First-principles data

crystal & space group & system & method & remark & highest zone-center phonon [cm-1] \\
\hline
hexagonal Fe$_4$InGaN$_2$ & P$\bar{6}$m2, hexagonal & - & r²SCAN & doubtful; without LO-TO splitting & 515 \\
triclinic MgAuF$_5$ & P$\bar{1}$, triclinic & - & r²SCAN & without LO-TO splitting & 629 \\
V4MnRu & P4/mmm & - & MACE-MPA-0 (machine-learned potential) & without LO-TO splitting & 328 \\
trigonal Ga$_2$NSb & P3m1, trigonal & at 5 GPa & GGA-PBEsol & without LO-TO splitting & 582 \\